Computed values

formula  space group  method  real permittivity ε′ at 633 nm  imaginary part of the dielectric constant at a wavelength of 633 nm
La-Y-Pd compound LaY<sub>2</sub>Pd<sub>9</sub>  R-3m, #166  r2SCAN meta-GGA  -2.5  25
Ca-Pt-Sn compound Ca<sub>2</sub>Pt<sub>2</sub>Sn<sub>3</sub>  C2/m, #12  r2SCAN meta-GGA  -5.7  16
La2Ni4CuSn3  P-4m2  r2SCAN meta-GGA  -3.3  13
Mg<sub>2</sub>Pd<sub>7</sub>Sb<sub>2</sub> (magnesium palladium antimonide)  Imm2, #44  r2SCAN meta-GGA  -6.7  16
RhAuAl2  Amm2  r2SCAN meta-GGA  -7.1  15
Ba-Pd-Pt-Zn compound BaPdPtZn  R3m, #160  r2SCAN meta-GGA  -1.4  8.2
Ti-Nb-W-Zn compound TiNbWZn  P4mm, #99  r2SCAN meta-GGA  2.6  25
Ti<sub>3</sub>PtO (titanium platinum oxide)  I4/mcm, #140  r2SCAN meta-GGA  -2.0  17
ZnZr<sub>2</sub>Se<sub>4</sub> (zinc zirconium selenide)  Fd-3m, #227  r2SCAN meta-GGA  5.3  0.58
Zr-Ni-Zn compound ZrNi<sub>4</sub>Zn  F-43m, #216  r2SCAN meta-GGA  -8.2  19
Ca2YAl9  R-3m  r2SCAN meta-GGA  -11  28
Mg-Zn-Al compound Mg<sub>5</sub>Zn<sub>4</sub>Al<sub>4</sub>  I4/m, #87  r2SCAN meta-GGA  -28  27
TiAuSi2  Cmcm  r2SCAN meta-GGA  7.6  27
Y-Ni-Cu compound Y<sub>3</sub>Ni<sub>2</sub>Cu  P4/mmm, #123  r2SCAN meta-GGA  -2.5  8.3
SrRuSb2  P4/nmm  r2SCAN+rVV10  -5.7  12
Zr-Mo-Ga compound Zr<sub>2</sub>MoGa  P4/mmm, #123  r2SCAN meta-GGA  10  27
Pd-Ga compound Pd<sub>3</sub>Ga<sub>2</sub>  I4/mmm, #139  r2SCAN meta-GGA  -7.9  7.3
Ir-Be compound IrBe<sub>5</sub>  F-43m, #216  r2SCAN meta-GGA  0.47  2.3
SmRhZn  Pnma  r2SCAN meta-GGA  0.84  23
Ca-Cu-Zn compound Ca<sub>3</sub>Cu<sub>2</sub>Zn<sub>3</sub>  Cmcm, #63  r2SCAN meta-GGA  -12  13
Ba-Ag-Al compound BaAg<sub>4</sub>Al<sub>9</sub>  I4/mcm, #140  r2SCAN meta-GGA  -13  25
ScZr<sub>2</sub>InN (scandium zirconium indium nitride)  P4/mmm, #123  r2SCAN meta-GGA  16  18
Y-Zn-Al compound Y<sub>3</sub>Zn<sub>2</sub>Al<sub>7</sub>  R-3m, #166  r2SCAN meta-GGA  -4.6  32
Sr<sub>2</sub>ZnSnN (strontium zinc tin nitride)  P2<sub>1</sub>/m, #11  r2SCAN+rVV10  4.8  8.6